Computed values

formula & symmetry & case & method & result & expt. \\
\hline
RbZn2BO3Br2 & R32 & - & AM05 & volume 23.6 Å³ per atom & - \\
ScZnAlO$_4$ & R3m & +1.5% biaxial strain in the (0001) plane & DFT-PBE & electron effective mass m* 0.41 m_0 & - \\
CdSe & Fm-3m & - & DFT-PBE & ρ$_{calc}$ 6.764 g/cc; average distance from each atom to its closest neighbor 2.864 Å; unit-cell parameter a 5.728 Å; average distance from the Cd site to its 6 nearest neighbors 2.864 Å & CdSe (P63mc): density = 5.653 g/cm³ \\
CuYS$_2$ & I$\bar{4}$2d & - & PBE0 & calculated bandgap 3.15 eV & - \\
MgSn$_2$ZnO$_4$ & P4/nmm & at 2 GPa & PBE+D3(BJ) & unit-cell parameter a 3.853 Å; c lattice constant 15.10 Å; ρ$_{calc}$ 5.793 g/cc; average distance from each atom to its closest neighbor 2.061 Å; distance from oxygen to the closest atom in its first coordination shell 1.991 Å; longest O bond length in the first coordination shell 2.244 Å & - \\
Hf$_2$SnGeO$_8$ & Immm & at 10 GPa & DFT-PBEsol & lowest ω$_{opt}$(Γ) (< 0 if imaginary) -30.22 cm^-1 & - \\
HfVN$_2$ & Pmmn & - & DFT (r2SCAN) & formation energy per atom -1.47 eV atom⁻¹ & - \\
BiSbSe$_2$Te & R3m & -0.75% biaxial strain in the (0001) plane & DFT (LDA) & strain energy E$_s$ 0.872 meV atom⁻¹; average in-plane stress (σ$_{xx}$ + σ$_{yy}$)/2 (tensile > 0) -0.662 GPa & - \\